Y₂Sc₂O (space group P4/mmm), at a pressure of 8 GPa / PBEsol / volume 19.0 Å³ per atom
Bi₃SbSeTe₅ (space group Pm), -0.5% isotropic strain within the (001) plane / MACE-MPA-0+D3(BJ) (machine-learned potential) / volume 32.3 Å³ per atom
ZrAuSn (space group Pnma) / PBEsol / volume 20.2 Å³ per atom
ZnInPS (space group R3m) / N12 / volume 22.4 Å³ per atom
AgCuF6 (space group P312) / PBEsol / volume 12.0 Å³ per atom
RhCo (space group R-3m) / MACE-MPA-0 (machine-learned potential) / volume 13.0 Å³ per atom
RuAu₃Al₄ (space group P4/mmm) / LDA / volume 14.7 Å³ per atom
ZrSe2O6 (space group P-3m1) / rev-vdW-DF2 / volume 16.1 Å³ per atom
C₇H₄F₂Se (space group P2₁/m) / r²SCAN+D3(BJ) / volume 13.4 Å³ per atom
Zr₂Nb₂C₃ (space group C2/m) / HSE06 / volume 13.6 Å³ per atom
Na₂IrF₆ (space group P3̄1m), at a pressure of 5 GPa / r2SCAN / volume 12.2 Å³ per atom
LaZrNO₂ (space group Pmma) / r2SCAN / volume 14.4 Å³ per atom